First-principles data

Mo1 S1 Se5 Te2 W3 (space group Pm, #6)
functional: PET-OMat-S+D3(BJ) (machine-learned potential)
E_form: -0.5 eV/atom

Ge1 Si5 Sn2 (space group Pm, #6)
functional: MACE-MPA-0 (machine-learned potential)
E_form: 0.1 eV/atom

CuPt-ordered InAlP₂
functional: DFT (PBEsol)
E_form: -0.4 eV/atom

K4MgNi3F12 (space group Im-3m)
functional: DFT (PBEsol)
remark: not the ground state
E_form: -2.4 eV/atom

As1 Na4 P1 Sb2 Zn4 (space group I4mm, #107)
functional: SevenNet-l3i5 (machine-learned potential)
E_form: -0.4 eV/atom

Bi1 S1 Sb3 Se2 Te3 (space group Cm, #8)
functional: PET-OMAD-S+D3(BJ) (machine-learned potential)
E_form: -0.2 eV/atom

Hf1 Se1 Te1 (space group P3m1, #156)
functional: rev-vdW-DF2
E_form: -1.2 eV/atom

Li2ZrSiO5 (space group P4/nmm)
functional: DFT (PBEsol)
E_form: -2.9 eV/atom

L12 LaTl₃ (space group Pm3̄m, #221)
functional: DFT (PBEsol)
E_form: -0.4 eV/atom
lab value: formation enthalpy = -181 kJ/mol (AuCu3 type, 298 K, calorimetry)

Al4 Co2 Ir1 Ni1 (space group Pmmm, #47)
functional: DFT (PBE)
remark: doubtful: it includes the strain energy of another functional's geometry
E_form: -0.7 eV/atom

Ge2 O8 Ti1 Zr1 (space group P2/m, #10)
functional: vdW-DF-C09
remark: doubtful: it includes the strain energy of another functional's geometry
E_form: -2.6 eV/atom

Au5 Bi1 (space group R32, #155)
functional: DFT (PBE)
E_form: 0.0 eV/atom

MgZnNF (space group P-6m2)
functional: DFT (PBEsol)
E_form: -1.3 eV/atom

Hf2 O8 Sn1 Ti1 (space group P2, #3)
functional: DFT (PBE)
E_form: -2.9 eV/atom

Cu5 Ni2 (space group C2/m, #12)
functional: MACE-MPA-0 (machine-learned potential)
E_form: 0.0 eV/atom

Al3 Ga1 La4 O12 (space group R3̄, #148)
functional: PBE+D3
remark: doubtful: it includes the strain energy of another functional's geometry
E_form: -3.2 eV/atom

AlB5N6 (space group P-62m)
functional: rev-vdW-DF2
E_form: -1.2 eV/atom

LiMoC2 (space group R-3m)
functional: DFT (PBEsol)
E_form: 0.6 eV/atom

PtNi2Si6 (space group P-3m1)
functional: DFT (r2SCAN)
remark: doubtful: it includes the strain energy of another functional's geometry
E_form: -0.3 eV/atom

ZrTiSi2 (space group Pmn21)
functional: DFT (PBE)
remark: doubtful: it includes the strain energy of another functional's geometry
E_form: -0.8 eV/atom

K3NaSe2O6 (space group P-3)
functional: r2SCAN+D3(BJ)
E_form: -1.7 eV/atom

Mn1 Ni1 Zn2 (space group P4/mmm, #123)
functional: PET-OMat-S (machine-learned potential)
E_form: -0.1 eV/atom

Hf1 N6 Nb1 Ta2 Ti2 (space group Pmm2, #25)
functional: DFT-LDA
remark: doubtful: it includes the strain energy of another functional's geometry
E_form: -1.7 eV/atom

N4 Ti7 Zr1 (space group Amm2, #38)
functional: DFT (r2SCAN)
E_form: -1.4 eV/atom

Cd1 Cl8 Pb1 Sn2, 2D sheet
functional: DFT (PBEsol)
remark: doubtful: it includes the strain energy of another functional's geometry
E_form: -1.1 eV/atom

MgCdHgTe3 (space group C222)
functional: LAK
remark: doubtful: it includes the strain energy of another functional's geometry
E_form: -0.5 eV/atom

Al5 As3 P2 (space group I4̄m2, #119)
functional: PET-OMat-S (machine-learned potential)
E_form: -0.5 eV/atom

C3 N1 Zr4 (space group Pm3̄m, #221)
functional: rev-vdW-DF2
E_form: -1.3 eV/atom

Cu2Al3 (space group C2/m)
functional: PBE+D3(BJ)
remark: doubtful: it includes the strain energy of another functional's geometry
E_form: -0.1 eV/atom

C3 Ta2 V1 (space group Immm, #71)
functional: DFT (r2SCAN)
E_form: -0.7 eV/atom

Al3 As3 Ga1 Sb1 (space group R3m, #160)
functional: DFT (r2SCAN)
E_form: -0.5 eV/atom

C2 Cr1 Ti1 (space group R3̄m, #166)
functional: DFT (PBEsol)
E_form: -0.4 eV/atom